Calculated properties

r2SCAN+rVV10 gives RhHf<sub>6</sub>Mo<sub>11</sub>O<sub>48</sub> [Cm] a volumetric mass density of 5.03 g/cm³, a formation energy with respect to competing phases of 66 meV/atom and a cohesive energy (E<sub>coh</sub>) of 6.20 eV/atom. r²SCAN predicts that Ni<sub>32</sub>Si<sub>32</sub>B [R3] (no spin) has a volumetric mass density of 6.43 g/cm³, a cohesive energy (E<sub>coh</sub>) of 5.00 eV/atom and a density of states at the Fermi level of 0.299 per eV per atom. r2SCAN+rVV10 gives Ru<sub>2</sub>Ge<sub>3</sub> [P-4c2] a volumetric mass density of 9.22 g/cm³, a formation energy with respect to competing phases of 7 meV/atom and a cohesive energy (E<sub>coh</sub>) of 5.45 eV/atom. In the lab, Ru2Ge3 (orthorhombic Ru2Ge3 type, Pbcn) shows a density of 9.23 g/cm³ (X-ray density). r²SCAN predicts that Sc<sub>20</sub>O<sub>19</sub> [I4/m] has a volumetric mass density of 4.53 g/cm³, a formation energy with respect to competing phases of 86 meV/atom, a cohesive energy (E<sub>coh</sub>) of 6.50 eV/atom and a density of states at the Fermi level of 0.41 per eV per atom. r²SCAN gives half-Heusler yttrium palladium bismuthide a volumetric mass density of 8.98 g/cm³, a formation energy with respect to competing phases of -142 meV/atom and a cohesive energy (E<sub>coh</sub>) of 4.55 eV/atom. r2SCAN+rVV10 gives AgInGeSe<sub>4</sub> [I-4] a volumetric mass density of 5.59 g/cm³, a formation energy with respect to competing phases of -16 meV/atom and a cohesive energy (E<sub>coh</sub>) of 3.39 eV/atom. optB86b-vdW gives BePt<sub>17</sub>O<sub>36</sub> [P-3m1] a volumetric mass density of 10.31 g/cm³, a formation energy with respect to competing phases of 92 meV/atom and a density of states at the Fermi level of 0.35 per eV per atom. r²SCAN predicts that TbPdAs [Pnma] has a volumetric mass density of 9.76 g/cm³, a formation energy with respect to competing phases of -5 meV/atom and a density of states at the Fermi level of 0.02 per eV per atom.